| compound | space group | theory | result |
|---|---|---|---|
| Na2Se·5H2O | Cmcm | r2SCAN+rVV10 | mean Bader charge on sodium atoms 0.89 e; mean Bader charge on oxygen atoms -1.26 e; mean Bader charge on hydrogen atoms 0.58 e; mean Bader charge on selenium atoms -1.26 e |
| tetragonal RhPaTiO6 | P4_2nm | r2SCAN | mean Bader charge on rhodium atoms 1.46 e; mean Bader charge on protactinium atoms 2.99 e; mean Bader charge on titanium atoms 2.34 e; mean Bader charge on oxygen atoms -1.13 e |
| monoclinic Sr2RhF8 | C2/m | r2SCAN | mean Bader charge on strontium atoms 1.74 e; mean Bader charge on rhodium atoms 2.05 e; mean Bader charge on fluorine atoms -0.69 e |
| Co2RhPd | P4/mmm | r2SCAN | mean Bader charge on cobalt atoms 0.40 e; mean Bader charge on rhodium atoms -0.40 e; mean Bader charge on palladium atoms -0.40 e |
| Fe5Rh | P4/mmm | r2SCAN | mean Bader charge on iron atoms 0.14 e; mean Bader charge on rhodium atoms -0.70 e |
| monoclinic La4OsBr4 | C2/c | r2SCAN+rVV10 | mean Bader charge on lanthanum atoms 1.39 e; mean Bader charge on osmium atoms -2.44 e; mean Bader charge on bromine atoms -0.78 e |
| plattnerite (PbO2) | - | r2SCAN | mean Bader charge on lead atoms 2.20 e; mean Bader charge on oxygen atoms -1.10 e |
| monoclinic La2PtAg | P2_1/m | r2SCAN | mean Bader charge on lanthanum atoms 1.42 e; mean Bader charge on platinum atoms -1.74 e; mean Bader charge on silver atoms -1.11 e |